AuAsTe in P-1 by DFT-HSE06 (remark: doubtful: it includes the strain energy of another functional's geometry) → energy of formation 0.03 eV per atom